Compound	Symmetry	Case	Method	Remark	Result
gas-phase dissociation SiCl4(NHMe2) → SiCl4 + HNMe2	-	-	B2GP-PLYP-D3(BJ)//ωB97X-D3(BJ)	not checked against measurements	bond strength (BDE, 0 K) 0.18 eV
In(OH)₂(H₂O)–OIn(OH)₂(H₂O) + H2O (aqueous In–O cleavage assisted by NH₃, In₂O₃ cluster model)	-	hydrolysis reaction, 3 additional explicit waters, etchant concentration 1 mol/L	r2SCAN-D4/SMD//B3LYP-D4	this method missed its lab check; the change with temperature is unreliable; the metal has fewer neighbors than in many solids, so may react far more easily than its film; the metal may hold too few waters; ωB97M-V's barriers on metals are below measured ones; forms with a further bridge, which can be much lower, were left out	common logarithm of the transition-state theory (TST) rate per bond per second in 1 molar etchant at 80 °C 7.1
reaction hfac* + HI* → Hhfac* + I* on Ru(0001)	-	Hhfac: hexafluoroacetylacetone (enol), hfac: hexafluoroacetylacetonate	RPBE//rev-vdW-DF2	not checked against measurements	energy change of the surface reaction, each species adsorbed on its own -1.87 eV
ScPtGe	Pnma	r2SCAN-relaxed structure, b < a < c	r2SCAN + Boltzmann transport with a constant relaxation time	this method missed its lab check on Hall coefficients for a constant mean free path; so anisotropic that a polycrystal's value can lie far from the mean	ordinary low-field Hall coefficient RH for B ∥ a at 295 K (negative for electrons) 7.25 ×10⁻¹⁰ m³/C; ordinary Hall coefficient R0 at 295 K in a weak field parallel to b (negative for electron-like carriers) 2.30 ×10⁻¹⁰ m³/C; low-field ordinary RH (295 K, H ∥ c) 2.66 ×10⁻¹⁰ m³/C; directional mean of the ordinary Hall coefficient for ωcτ ≪ 1 at 295 K (RH < 0 for electrons) 4.07 ×10⁻¹⁰ m³/C
amorphous SiBCN network in which 8% of the atoms are hydrogen (simulation cell Si₂₈B₂₄N₅₄C₈H₁₀)	-	one CH4 molecule, bottleneck of one supercell, Si4B3N7 ring, centered 1.54 Å from the nearest atom of the pristine host, shortest guest–host distance 1.56 Å for H···B	transition-state theory on r2SCAN+rVV10	not checked against measurements; the glass is a bond-switching model; for the intact gas, which may also react with the glass; uncertain by an order of magnitude or more; a real film may be far more permeable	log_10 of the 200 °C dilute-gas permeability through that cell, expressed in mol s⁻¹ m⁻¹ Pa⁻¹ -69.6; log_10 of the 400 °C dilute-gas permeability through that cell, expressed in mol s⁻¹ m⁻¹ Pa⁻¹ -53.7
OH-covered Cu₂O(100) (5.6 bridging OH per nm²), a model for native Cu oxide	-	reaction HfCl4 → HfCl3* + Cl* at a full inhibitor layer of butylphosphonic acid (bound by BuPO3H2 + OH* → PC4H10O3* + H2O; 5.6 per nm²), 1.43 nm² surface unit cell	HSE06-D3(BJ)//r2SCAN+rVV10	not checked against measurements; a surface atom is drawn up, over an unknown barrier; from a constrained structure, not a true saddle	ΔE‡ relative to the separated reactants 5.55 eV; transition-state energy relative to the adsorbed state 5.92 eV; ΔETS, inhibited minus uninhibited surface, each at its best site 6.83 eV
a single Mo adatom on Rh(110)	-	-	PBEsol	the same calculation in r2SCAN+rVV10 missed its lab check on barriers; the adatom is metastable, as it's lower once it enters or rearranges the surface	hopping diffusion barrier E_hop along the lowest-barrier direction 0.403 eV; Ed (hopping, second easiest direction) 2.000 eV; activation energy for adatom exchange with a surface atom 0.446 eV
amorphous SiO2 with 4.1 OH per nm²	-	reaction O-H* + MoCl5 → O-MoCl4* + HCl at a full inhibitor layer of (tert-butyl)(dimethylamino)dimethylsilane (bound by SiMe2(tBu)(NMe2) + H* → SiC6H15* + C2H7N; 2.1 per nm²), less one molecule per cell,, 1.45 nm² cell	r2SCAN+rVV10	not checked against measurements; one patch of a glass that a learned potential made; the slab has a lower form	ΔE‡ relative to the separated reactants 0.12 eV; transition-state energy relative to the adsorbed state 0.90 eV; ΔETS, inhibited minus uninhibited surface, each at its best site 0.54 eV; reaction energy to the adsorbed products, relative to the separated reactants -0.48 eV; reaction energy between isolated reactants and isolated products 0.11 eV
interstitial F at the coincidence interface of C54 TiSi2(001) with two sheets of graphene	-	one solute atom per 0.59 nm², matched at 1:4 surface cells, rotated by 0.1°, graphene strained by -2.8% and -3.4%, with a the shortest axis and c the longest	r2SCAN+rVV10	not checked against measurements; an idealized interface, with no sites tried inside the graphene	ground-state-site segregation energy from an interstitial site in bulk TiSi₂ (negative if energetically favourable) -3.63 eV
the gas-phase reaction CuCp(PF3) → CuCp + PF3	-	-	PBE0-D3(BJ)	-	Cu-P internuclear distance to the outgoing ligand in the undissociated reactant 2.044 Å; sum of Wiberg-Mayer bond orders to the leaving ligand 0.72; relaxed force constant (1/compliance constant) of the scissile bond 233 N/m; sum of Bader atomic charges over the leaving ligand in the reactant 0.03 e; ΔE_elec for dissociation into unrelaxed fragments 200 kJ mol⁻¹
a free-standing (101) film of 5 cation layers cut from tetragonal (P42/nmc) ZrO2	-	indexed on a 3.6 × 3.6 × 5.2 Å cell, with 3 NH3 taken up on each face per 45 Å² cell	r2SCAN+rVV10	not checked against measurements; it may have no barrier to the lower form; sensitive to the arrangement of H; only metastable; the k-mesh can miss a band edge	ionisation energy (mean of both faces) 4.59 eV; EA (average of both surfaces) 0.68 eV; theoretical band gap (counting any surface states) 3.91 eV
Sb-doped Si₃Ge (P-4m2, 0.694% of Si sites substituted, 2.5×10²⁰ cm⁻³)	-	ordered alloy, periodic array of neutral dopants, site beside 2 Si and 2 Ge, at the undoped r2SCAN lattice, site symmetry mm2, no spin-orbit coupling	TASK on r2SCAN geometries	the same calculation in HSE06 missed its lab check; another form is close in energy, and other methods may prefer it	optical mass m_opt of the unperturbed host bands filled to the same electron concentration 0.448 mₑ; unscreened free-carrier plasma energy from rigid filling of the undoped host's conduction bands to the same electron concentration 0.880 eV